First-principles data

r2SCAN meta-GGA run on La2Mg4RuPd in Amm2, no. 38 finished: ρ × λ (worst axis) = 47.7 ×10⁻¹⁶ Ω m²
r2SCAN meta-GGA run on Y6SbP3Se2 in C2/m, no. 12 finished: ρ × λ (worst axis) = 27.7 ×10⁻¹⁶ Ω m²
r2SCAN meta-GGA run on Sc4CuC2S in P-6m2, no. 187 finished: ρ × λ (worst axis) = 112 ×10⁻¹⁶ Ω m²
r2SCAN meta-GGA run on La2NiIr2 in Immm finished: ρ × λ (worst axis) = 36.8 ×10⁻¹⁶ Ω m²
r²SCAN+rVV10 run on La8Sb3Te4S in R-3m finished: ρ × λ (worst axis) = 30.8 ×10⁻¹⁶ Ω m²
r2SCAN meta-GGA run on Rh13Pt3 in Amm2, no. 38 finished: ρ × λ (worst axis) = 5.33 ×10⁻¹⁶ Ω m²
r2SCAN meta-GGA run on Ir3Ga2Al in P4/mmm, no. 123 finished: ρ × λ (worst axis) = 22.1 ×10⁻¹⁶ Ω m²
r2SCAN meta-GGA run on Mg6AuIn in P4/mmm, no. 123 finished: ρ × λ (worst axis) = 11.2 ×10⁻¹⁶ Ω m²
r2SCAN meta-GGA run on ZrRh6Zn5 in Cmmm, no. 65 finished: ρ × λ (worst axis) = 16.8 ×10⁻¹⁶ Ω m²
r2SCAN meta-GGA run on LaNiGe in I4_1md, no. 109 finished: ρ × λ (worst axis) = 32.5 ×10⁻¹⁶ Ω m²
r2SCAN meta-GGA run on La2Pt5Zn3 in Ibam, no. 72 finished: ρ × λ (worst axis) = 44.3 ×10⁻¹⁶ Ω m²
r2SCAN meta-GGA run on LaAgSn2 in Cmcm, no. 63 finished: ρ × λ (worst axis) = 26.6 ×10⁻¹⁶ Ω m²
r2SCAN meta-GGA run on TiMoB3 in Cmcm, no. 63 finished: ρ × λ (worst axis) = 14.3 ×10⁻¹⁶ Ω m²
r2SCAN meta-GGA run on VCoB3 in Cmcm, no. 63 finished: ρ × λ (worst axis) = 29.3 ×10⁻¹⁶ Ω m²
r2SCAN meta-GGA run on Zr2VGa2 in P4/mbm, no. 127 finished: ρ × λ (worst axis) = 80.1 ×10⁻¹⁶ Ω m²
r2SCAN meta-GGA run on HfTa5Nb4 in P4/mmm, no. 123 finished: ρ × λ (worst axis) = 13.6 ×10⁻¹⁶ Ω m²